DFT results

- a free-standing (011) film of 16 cation layers cut from polar orthorhombic (Pca21) Hf0.5Zr0.5O2, polar axis c, Hf and Zr in alternate planes, bare: r2SCAN+rVV10 (remark: not checked against measurements; it may have no barrier to the lower form; only metastable) mean cation q_Bader (cation layer 7 from the +P face) 2.67 e, mean cation q_Bader (cation layer 8 from the +P face) 2.67 e, mean cation q_Bader (cation layer 9 from the +P face) 2.67 e, mean cation q_Bader (cation layer 10 from the +P face) 2.67 e, mean cation q_Bader (cation layer 11 from the +P face) 2.67 e, mean cation q_Bader (cation layer 12 from the +P face) 2.67 e